DFT results

When KBiS2 (C2/c) is calculated with PBEsol, the bulk elastic modulus is 19 GPa.

When Ti6Ir2C5 (R-3m) is calculated with r²SCAN, the bulk elastic modulus is 256 GPa.

We ran r²SCAN on Cu2AlO2 (P-3m1) and found that its bulk elastic modulus is 167 GPa.

When LuBi2Cu3O3Se3 (Pmmn) is calculated with r²SCAN, the bulk elastic modulus is 90 GPa.

When GdRhO3 (Pnma) is calculated with r²SCAN, the bulk elastic modulus is 205 GPa.

We ran r²SCAN on HfW8Al (P4/m) and found that its bulk elastic modulus is 261 GPa.

We ran r²SCAN on ScRu3Al2 (P-3m1) and found that its bulk elastic modulus is 189 GPa.

We ran r²SCAN on ThFe3Hg2 (P6/mmm) and found that its bulk elastic modulus is 108 GPa.

We ran r²SCAN on HfZr3O8 (I-42m) and found that its bulk elastic modulus is 190 GPa.

When LiIn5Se4S4 (F-43m) is calculated with r2SCAN+rVV10, the bulk elastic modulus is 63 GPa.

We ran r²SCAN on Pt2Ge (P-3) and found that its bulk elastic modulus is 191 GPa.

When Sr7PbO8 (Fm-3m) is calculated with r2SCAN+rVV10, the bulk elastic modulus is 98 GPa.

We ran r2SCAN+rVV10 on HgBe3Te4 (Pmn2_1) and found that its bulk elastic modulus is 56 GPa.

We ran r2SCAN+U on Sc3TiO6 (Ia-3) and found that its bulk elastic modulus is 186 GPa.

When K6Li3Al3Sb2As4 (C222) is calculated with r2SCAN+rVV10, the bulk elastic modulus is 30 GPa.

We ran r²SCAN on La2NiOsO6 (P21/c) and found that its bulk elastic modulus is 170 GPa.

When W(AsO3)(AsO4) (C2) is calculated with r2SCAN+U, the bulk elastic modulus is 26 GPa.

We ran PBEsol on Ti7O3 (P6_3) and found that its bulk elastic modulus is 184 GPa.

We ran PBEsol on Sc2ZrRu2Zn2 (I4/mmm) and found that its bulk elastic modulus is 116 GPa.

We ran r2SCAN+U on Li3FeAl2O6 (Pna2_1) and found that its bulk elastic modulus is 95 GPa.

When BaMgSn (P4/nmm) is calculated with r²SCAN, the bulk elastic modulus is 33 GPa.

We ran r2SCAN+rVV10 on CsAlF4 (P4/mbm) and found that its bulk elastic modulus is 51 GPa.

When Hf4InN (P2/m) is calculated with r²SCAN, the bulk elastic modulus is 137 GPa.

We ran r²SCAN on FeCo2Ni2 (Cmmm) and found that its bulk elastic modulus is 209 GPa.

When LiIn2SbTe2 (I-4m2) is calculated with r2SCAN+rVV10, the bulk elastic modulus is 33 GPa.

When GaGeTe (R-3m) is calculated with r2SCAN+D4, the bulk elastic modulus is 31 GPa.

When CuSc23Se24S24 (P1) is calculated with r²SCAN, the bulk elastic modulus is 54 GPa.

When Ag11Cd6HfSn5MoTe12Se12 (P1) is calculated with r2SCAN+rVV10, the bulk elastic modulus is 39 GPa.

We ran r2SCAN+U+rVV10 on Ti5Sn2O12 (P21/m) and found that its bulk elastic modulus is 30 GPa.

When PdHfTi2S6 (Cm) is calculated with r²SCAN, the bulk elastic modulus is 59 GPa.

We ran r²SCAN on Hf2NbCo3 (R-3m) and found that its bulk elastic modulus is 144 GPa.

When Rh2NbSn (I4/mmm) is calculated with r²SCAN, the bulk elastic modulus is 213 GPa.